First-principles data

Task: estimate the r²SCAN result for La₂Rh₄Ge₃Sb (P4̄m2).
Answer: unscreened plasma energy of free electrons 3.85 eV, least unscreened plasma energy over polarisations 2.40 eV, lowest plasmon 15.05 eV, plasmonic quality −ε1/ε2 at 633 nm 0.13, sunlight absorbed by an opaque piece 45 % and daylight through a 10 nm film 33 %

Q: What does r²SCAN+U give for MnSb₂O₆Te (C2/c)?
A: The distance to the next valence band of its spin is 0.00 eV.

Task: estimate the r²SCAN+rVV10 result for C14H12N2O5 (P-1).
Answer: volume 9 Å³ per atom

Task: estimate the r²SCAN result for ordered Ti₂In₀.₅Al₀.₅ (C2/m).
Answer: nearest neighbours (Ti–Ti) 2.79 Å, nearest neighbours (Ti–Al) 2.83 Å and nearest neighbours (Ti–In) 2.93 Å

Task: estimate the r²SCAN+rVV10 result for Rb₃Li₂NpCl₉ (P3̄m1).
Answer: volume 27 Å³ per atom

Q: What does r²SCAN give for Ag₃SBr (Cmcm)?
A: The electron effective mass is 0.20 electron masses.

Q: What does r²SCAN give for CrPt₁₂Cu₃ (P4/mmm)?
A: The shear modulus is 81.4 GPa, the Young's modulus is 220 GPa, the Poisson ratio is 0.35, the density is 18.5 g/cm³, the hydrostatic bulk modulus is 243 GPa and the universal anisotropy index is 0.38.

Q: What does r²SCAN give for Ca2Y2Rh3 (R-3m)?
A: The electrons per atom (filled shells, Y 4d) is 2.0, the band centre from the Fermi level (filled shells, Y 4d) is -2.18 eV, the electrons per atom (filled shells, Rh 4d) is 8.7 and the band centre from the Fermi level (filled shells, Rh 4d) is -1.93 eV.